Simulation summary

Task: estimate the r2SCAN+rVV10 result for double perovskite Ba2InSbO6.
Answer: work of adhesion to Ag(001) by r2SCAN+rVV10 1.36 J/m² and wetting ratio with Ag(001) by r2SCAN+rVV10 0.53

Q: What does r2SCAN+rVV10 give for Ti5Si4(001) [P41212]/BaS(100) [Fm-3m]?
A: The shortest distance across is 2.41 Å and the interface dipole is 1.28 eV.

Task: estimate the r2SCAN+rVV10 result for YH2(111) [Fm-3m]/WC(10-11) [P-6m2], fit 3.
Answer: work of separation 2.49 J/m², shortest distance across 1.86 Å and contact potential -1.38 eV

Task: estimate the r2SCAN+rVV10 with HSE06 band edges result for ZnO(10-10) [P63mc] deposited on Ag3PS4(110) [Pmn21].
Answer: valence offset (film less substrate) -1.12 eV and conduction offset (film less substrate) -0.893 eV

Q: What does r2SCAN+rVV10 with HSE06 band edges give for corundum-structured Ga2O3(0001) with an Au(001) overlayer?
A: The electron barrier is 2.27 eV.
As measured, Au on Ga2O3 (β) has a Schottky barrier for electrons of 1.1 eV (n-type, e-beam evaporated contact, ideality factor 1.08, I-V).

Task: estimate the r2SCAN+rVV10 result for Fm-3m LaP(100) on F-43m InP(110), fit 2.
Answer: work of separation 0.682 J/m², shortest distance across 2.22 Å and interface dipole -0.555 eV

Task: estimate the r2SCAN+rVV10 with HSE06 band edges result for SrSnO3(010) [Pnma] deposited on Sr2TiO4(001) [I4/mmm].
Answer: valence offset (film less substrate) 0.0479 eV and conduction offset (film less substrate) 0.0871 eV

Q: What does r2SCAN+rVV10 with HSE06 band edges give for MgB4(001) [Pnma] with a ThSe(100) [Fm-3m] overlayer (remark: this method failed a lab check: a barrier's change between two metals on one substrate)?
A: The electron barrier is 0.816 eV and the hole barrier is -0.142 eV.

Task: estimate the r2SCAN+rVV10 result for SiC(110) [F-43m]/AgAlTe2(101) [I-42d], fit 2.
Answer: work of separation 1.10 J/m², shortest distance across 2.00 Å and interface dipole -0.164 eV

Task: estimate the r2SCAN result for Ir3Ti on top of amorphous ZrO2 (remark: a learned potential made the glass; this method failed a lab check: effective work function on HfO₂).
Answer: effective work function 4.62 eV

Task: estimate the r2SCAN+rVV10 result for Ga2AsP(112) [P-4m2] [zincblende (110)]/CdSe(110) [F-43m].
Answer: work of separation 0.522 J/m², shortest distance across 2.39 Å and interface dipole 0.00839 eV

Task: estimate the r2SCAN+rVV10 result for CuAu3(111) [Pm-3m]/CaMg2N2(0001) [P-3m1].
Answer: shortest distance across 2.74 Å and interface dipole 2.12 eV